Relaxed structures from a DFT study of these cases:
- the reaction LaBr* + Cl* + HBr(g) → LaBr2* + HCl(g) at a top La atom (originally bonded to 8 Cl) on LaCl3(10-10)
- the reaction LaBr2* + Cl* → La vacancy + LaClBr2(g) at a top La atom (originally bonded to 8 Cl) on LaCl3(10-10)
- the reaction La* + 3 Cl* → La vacancy + LaCl3(g) at a top La atom (originally bonded to 8 Cl) on LaCl3(10-10)
- the reaction La* + 3 Cl* + 2 HBr(g) → La vacancy + LaClBr2(g) + 2 HCl(g) at a top La atom (originally bonded to 8 Cl) on LaCl3(10-10)
- the etch reaction LaCl3(s) + 2 HBr(g) → LaClBr2(g) + 2 HCl(g) of bulk LaCl3 (P63/m)
- a top La atom (originally bonded to 8 Cl) carrying 1 Br (the surface has 1 Cl fewer) on LaCl3(10-10)
- a top La atom (originally bonded to 8 Cl) carrying 2 Br (the surface has 2 Cl fewer) on LaCl3(10-10)

They can include metastable forms and reference structures, such as a clean host or a free molecule. Learned potentials proposed many of the starting structures, and made any amorphous part.

A slab (2 Br, 70 Cl and 24 La atoms), relaxed in r2SCAN+rVV10 with the first 24 atoms held:
96
Lattice="14.9225 0 0 7.4612 13.1115 0 0 0 32.5" pbc="T T F"
Cl 4.605 1.092 6.001
Cl 12.065 1.092 6
Cl 4.604 5.463 6
Cl 12.065 5.463 6
Cl 12.065 9.834 6
Cl 19.526 9.833 6.001
Cl 1.692 1.092 7.381
Cl 9.152 1.092 7.381
Cl 9.153 5.463 7.381
Cl 16.614 5.463 7.381
Cl 9.153 9.833 7.381
Cl 16.614 9.833 7.381
La 3.735 3.277 7.649
La 11.196 3.277 7.649
La 11.196 7.648 7.649
La 18.657 7.647 7.649
La 11.196 12.018 7.649
La 18.657 12.018 7.649
Cl 6.613 3.278 7.957
Cl 14.074 3.277 7.956
Cl 6.613 7.648 7.957
Cl 14.074 7.648 7.956
Cl 14.074 12.018 7.957
Cl 21.535 12.018 7.956
Cl 4.499 1.092 9.485
Cl 11.958 1.092 9.484
Cl 4.498 5.462 9.484
Cl 11.959 5.463 9.484
Cl 11.959 9.834 9.484
Cl 19.42 9.832 9.484
La 7.429 1.092 9.771
La 14.887 1.092 9.769
La 7.429 5.462 9.77
La 14.889 5.463 9.768
La 7.427 9.833 9.768
La 14.89 9.834 9.769
Cl 1.934 3.277 9.969
Cl 9.397 3.277 9.97
Cl 9.396 7.648 9.97
Cl 16.857 7.648 9.97
Cl 9.395 12.019 9.969
Cl 16.859 12.018 9.97
Cl 6.289 3.276 11.386
Cl 13.743 3.278 11.383
Cl 6.286 7.645 11.383
Cl 13.747 7.65 11.383
Cl 13.75 12.02 11.386
Cl 21.204 12.018 11.383
Cl 1.163 1.092 12.47
Cl 8.639 1.092 12.476
Cl 8.635 5.461 12.472
Cl 16.09 5.46 12.468
Cl 8.628 9.836 12.468
Cl 16.096 9.835 12.471
Cl 5.523 1.092 13.887
Cl 12.973 1.092 13.883
Cl 5.522 5.458 13.884
Cl 12.978 5.467 13.882
Cl 12.983 9.837 13.884
Cl 20.44 9.828 13.882
La 7.49 3.278 14.09
La 14.942 3.277 14.085
La 7.489 7.649 14.082
La 14.949 7.647 14.082
La 7.48 12.019 14.085
La 14.951 12.017 14.09
Cl 2.954 3.272 14.366
Cl 10.415 3.286 14.408
Cl 17.88 7.634 14.366
Cl 10.419 7.661 14.365
Cl 10.414 12.023 14.366
Cl 17.876 12.008 14.407
Cl 0.833 1.092 15.898
Cl 8.305 1.091 15.898
Cl 8.303 5.477 15.896
Cl 15.759 5.457 15.896
Cl 8.297 9.838 15.896
Cl 15.764 9.818 15.896
La 3.717 1.092 16.204
La 11.19 1.091 16.217
La 3.718 5.45 16.203
La 11.185 5.497 16.21
La 11.179 9.845 16.204
La 18.646 9.798 16.21
Cl 5.764 3.276 16.478
Cl 13.21 3.285 16.472
Cl 5.763 7.638 16.476
Cl 13.224 7.656 16.476
Cl 13.226 12.019 16.478
Cl 20.671 12.011 16.473
Cl 2.844 3.269 17.85
Cl 17.767 7.621 17.855
Cl 10.306 7.675 17.854
Cl 10.305 12.024 17.851
Br 10.261 3.298 18.066
Br 17.722 11.998 18.067

A slab (2 Br, 70 Cl and 24 La atoms), relaxed in r2SCAN+rVV10 with the first 24 atoms held:
96
Lattice="14.9225 0 0 7.4612 13.1115 0 0 0 32.5" pbc="T T F"
Cl 4.605 1.092 6.001
Cl 12.065 1.092 6
Cl 4.604 5.463 6
Cl 12.065 5.463 6
Cl 12.065 9.834 6
Cl 19.526 9.833 6.001
Cl 1.692 1.092 7.381
Cl 9.152 1.092 7.381
Cl 9.153 5.463 7.381
Cl 16.614 5.463 7.381
Cl 9.153 9.833 7.381
Cl 16.614 9.833 7.381
La 3.735 3.277 7.649
La 11.196 3.277 7.649
La 11.196 7.648 7.649
La 18.657 7.647 7.649
La 11.196 12.018 7.649
La 18.657 12.018 7.649
Cl 6.613 3.278 7.957
Cl 14.074 3.277 7.956
Cl 6.613 7.648 7.957
Cl 14.074 7.648 7.956
Cl 14.074 12.018 7.957
Cl 21.535 12.018 7.956
Cl 4.499 1.092 9.484
Cl 11.958 1.093 9.484
Cl 4.499 5.462 9.485
Cl 11.959 5.462 9.483
Cl 11.959 9.833 9.485
Cl 19.42 9.834 9.485
La 7.43 1.093 9.77
La 14.888 1.094 9.77
La 7.43 5.461 9.77
La 14.888 5.461 9.77
La 7.427 9.835 9.768
La 14.888 9.831 9.768
Cl 1.935 3.277 9.969
Cl 9.397 3.277 9.968
Cl 9.396 7.649 9.969
Cl 16.856 7.647 9.968
Cl 9.394 12.019 9.968
Cl 16.857 12.018 9.969
Cl 6.291 3.278 11.387
Cl 13.75 3.277 11.39
Cl 6.287 7.647 11.382
Cl 13.743 7.641 11.388
Cl 13.749 12.02 11.382
Cl 21.204 12.026 11.388
Cl 1.173 1.091 12.468
Cl 8.642 1.097 12.472
Cl 8.642 5.458 12.471
Cl 16.096 5.464 12.467
Cl 8.634 9.838 12.464
Cl 16.095 9.828 12.464
Cl 5.528 1.093 13.879
Cl 12.989 1.113 13.923
Cl 12.99 5.442 13.923
Cl 5.528 5.463 13.879
Cl 12.986 9.83 13.879
Cl 20.447 9.836 13.879
La 7.497 3.277 14.09
La 14.976 3.278 14.088
La 14.95 7.646 14.086
La 7.493 7.655 14.076
La 7.489 12.022 14.086
La 14.953 12.012 14.077
Cl 2.974 3.277 14.363
Cl 10.422 3.278 14.436
Cl 10.424 7.656 14.37
Cl 17.891 7.65 14.361
Cl 10.429 12.017 14.361
Cl 17.885 12.011 14.371
Cl 0.871 1.073 15.888
Cl 8.288 1.067 15.892
Cl 8.289 5.489 15.892
Cl 15.794 5.482 15.887
Cl 8.305 9.841 15.891
Cl 15.767 9.825 15.893
La 3.737 1.091 16.202
La 11.156 1.052 16.24
La 3.738 5.466 16.201
La 11.157 5.503 16.238
La 11.184 9.846 16.203
La 18.647 9.82 16.202
Cl 5.779 3.278 16.476
Cl 5.77 7.654 16.471
Cl 13.221 7.657 16.483
Cl 13.232 12.011 16.47
Cl 20.682 12.009 16.484
Br 13.305 3.278 16.707
Cl 2.855 3.276 17.84
Cl 17.781 7.641 17.854
Cl 10.296 7.689 17.867
Cl 10.32 12.025 17.853
Cl 17.756 11.98 17.868
Br 10.153 3.277 18.053

A slab (2 Br, 70 Cl and 24 La atoms), relaxed in r2SCAN+rVV10 with the first 24 atoms held:
96
Lattice="14.9225 0 0 7.4612 13.1115 0 0 0 32.5" pbc="T T F"
Cl 4.605 1.092 6.001
Cl 12.065 1.092 6
Cl 4.604 5.463 6
Cl 12.065 5.463 6
Cl 12.065 9.834 6
Cl 19.526 9.833 6.001
Cl 1.692 1.092 7.381
Cl 9.152 1.092 7.381
Cl 9.153 5.463 7.381
Cl 16.614 5.463 7.381
Cl 9.153 9.833 7.381
Cl 16.614 9.833 7.381
La 3.735 3.277 7.649
La 11.196 3.277 7.649
La 11.196 7.648 7.649
La 18.657 7.647 7.649
La 11.196 12.018 7.649
La 18.657 12.018 7.649
Cl 6.613 3.278 7.957
Cl 14.074 3.277 7.956
Cl 6.613 7.648 7.957
Cl 14.074 7.648 7.956
Cl 14.074 12.018 7.957
Cl 21.535 12.018 7.956
Cl 4.499 1.092 9.484
Cl 11.959 1.092 9.483
Cl 4.498 5.462 9.484
Cl 11.958 5.463 9.484
Cl 11.959 9.834 9.484
Cl 19.419 9.833 9.484
La 7.429 1.091 9.776
La 14.888 1.092 9.766
La 7.428 5.461 9.769
La 14.889 5.464 9.767
La 7.427 9.832 9.767
La 14.89 9.836 9.771
Cl 1.935 3.278 9.968
Cl 9.396 3.273 9.974
Cl 9.396 7.646 9.969
Cl 16.858 7.651 9.969
Cl 9.395 12.017 9.968
Cl 16.858 12.022 9.974
Cl 6.284 3.274 11.385
Cl 13.745 3.279 11.378
Cl 6.287 7.644 11.38
Cl 13.749 7.652 11.382
Cl 13.746 12.02 11.387
Cl 21.204 12.017 11.38
Cl 1.168 1.09 12.461
Cl 8.624 1.089 12.505
Cl 8.634 5.458 12.472
Cl 16.093 5.468 12.463
Cl 8.629 9.828 12.465
Cl 16.099 9.842 12.477
Cl 5.517 1.091 13.903
Cl 12.982 1.096 13.883
Cl 5.514 5.47 13.876
Cl 12.979 5.464 13.879
Cl 12.976 9.826 13.879
Cl 20.437 9.829 13.879
La 7.477 3.293 14.09
La 14.953 3.281 14.071
La 7.486 7.645 14.083
La 14.946 7.651 14.085
La 7.486 12.015 14.074
La 14.939 12.003 14.097
Cl 2.95 3.275 14.359
Cl 10.419 3.267 14.407
Cl 10.413 7.646 14.366
Cl 17.877 7.646 14.368
Cl 10.41 12.017 14.362
Cl 17.874 12.037 14.447
Cl 0.834 1.091 15.885
Cl 8.303 5.46 15.905
Cl 15.757 5.469 15.889
Cl 8.292 9.826 15.891
Cl 15.766 9.827 15.908
Br 8.254 1.104 16.119
La 3.699 1.09 16.209
La 3.702 5.461 16.202
La 11.187 5.471 16.211
La 11.163 9.828 16.203
La 18.654 9.809 16.217
La 11.261 1.116 16.256
Cl 5.719 3.317 16.473
Cl 13.263 3.297 16.474
Cl 5.761 7.637 16.476
Cl 13.22 7.651 16.474
Cl 13.185 11.978 16.477
Cl 20.706 12.008 16.466
Cl 2.811 3.267 17.844
Cl 10.276 12.02 17.846
Cl 10.396 3.324 17.91
Cl 17.765 7.632 17.859
Cl 10.302 7.651 17.854
Br 17.819 11.988 18.121

A slab (2 Br, 70 Cl and 24 La atoms), relaxed in r2SCAN+rVV10 with the first 24 atoms held:
96
Lattice="14.9225 0 0 7.4612 13.1115 0 0 0 32.5" pbc="T T F"
Cl 4.605 1.092 6.001
Cl 12.065 1.092 6
Cl 4.604 5.463 6
Cl 12.065 5.463 6
Cl 12.065 9.834 6
Cl 19.526 9.833 6.001
Cl 1.692 1.092 7.381
Cl 9.152 1.092 7.381
Cl 9.153 5.463 7.381
Cl 16.614 5.463 7.381
Cl 9.153 9.833 7.381
Cl 16.614 9.833 7.381
La 3.735 3.277 7.649
La 11.196 3.277 7.649
La 11.196 7.648 7.649
La 18.657 7.647 7.649
La 11.196 12.018 7.649
La 18.657 12.018 7.649
Cl 6.613 3.278 7.957
Cl 14.074 3.277 7.956
Cl 6.613 7.648 7.957
Cl 14.074 7.648 7.956
Cl 14.074 12.018 7.957
Cl 21.535 12.018 7.956
Cl 4.496 1.09 9.485
Cl 11.962 1.095 9.489
Cl 4.495 5.464 9.485
Cl 11.962 5.46 9.488
Cl 11.96 9.829 9.484
Cl 19.421 9.837 9.484
La 7.423 1.088 9.764
La 14.891 1.093 9.774
La 7.423 5.466 9.764
La 14.892 5.462 9.774
La 7.429 9.835 9.769
La 14.89 9.831 9.77
Cl 1.937 3.277 9.967
Cl 9.391 3.277 9.97
Cl 9.395 7.649 9.963
Cl 16.86 7.648 9.966
Cl 9.398 12.018 9.966
Cl 16.856 12.018 9.964
Cl 6.275 3.277 11.38
Cl 13.763 3.277 11.408
Cl 13.762 7.643 11.396
Cl 6.284 7.66 11.383
Cl 13.745 12.006 11.383
Cl 21.223 12.024 11.396
Cl 8.612 5.482 12.449
Cl 1.206 1.089 12.468
Cl 8.612 1.075 12.45
Cl 16.13 5.466 12.468
Cl 8.658 9.83 12.464
Cl 16.119 9.836 12.465
Cl 5.53 1.08 13.883
Cl 13.06 1.081 13.945
Cl 5.53 5.474 13.884
Cl 13.061 5.474 13.945
Cl 13.015 9.825 13.89
Cl 20.476 9.842 13.89
La 7.47 3.277 14.07
La 15.02 3.278 14.093
La 7.513 7.654 14.079
La 14.993 7.656 14.095
La 7.533 12.011 14.095
La 14.973 12.012 14.08
Br 10.523 3.278 14.212
Cl 3.004 3.277 14.377
Cl 10.451 7.642 14.374
Cl 17.924 7.661 14.373
Cl 10.462 12.005 14.371
Cl 17.912 12.024 14.374
Cl 0.912 1.067 15.899
Cl 8.319 1.088 15.877
Cl 8.319 5.467 15.877
Cl 15.834 5.488 15.9
Cl 8.338 9.831 15.901
Cl 15.8 9.836 15.902
La 3.765 1.085 16.218
La 11.194 1.056 16.247
La 3.764 5.471 16.219
La 11.193 5.497 16.247
La 11.216 9.836 16.211
La 18.679 9.83 16.211
Cl 5.798 3.277 16.481
Cl 5.801 7.654 16.481
Cl 13.254 7.666 16.502
Cl 13.263 12.012 16.48
Cl 20.716 12.001 16.504
Br 13.356 3.278 16.719
Cl 10.233 3.279 17.809
Cl 2.884 3.275 17.856
Cl 10.318 7.671 17.873
Cl 17.813 7.655 17.866
Cl 10.353 12.012 17.866
Cl 17.78 11.997 17.875

A molecule (2 Br, 1 Cl and 1 La atoms), relaxed in r2SCAN+rVV10:
4
pbc="F F F"
La -0.177 0.049 0.336
Cl -2.325 -0.365 -1.008
Br 1.425 -2.122 0.761
Br 1.076 2.438 -0.089
